First-principles data

crystal & case & theory & remark & result \\
\hline
bare (100)-oriented copper surface & ordered monolayer of the phosphonic acid C18H39O3P (R-PO(OH)2 → RPO3H* + ½ H2, R = octadecyl) & r²SCAN+rVV10 on rev-vdW-DF2 geometries & not checked against measurements; a small difference, which magnifies errors & reaction energy per additional molecule as coverage goes from 3.94 to 4.51 nm⁻² (negative if favourable) -4.5 eV \\
gas-phase ion-pair formation e⁻ + ReO(OMe) → Re(OMe)⁺ + O⁻ + e⁻ & - & r²SCAN-D4//ωB97X-D3(BJ) & not checked against measurements & E$_{th}$ (thermochemical, 0 K) 12.93 eV \\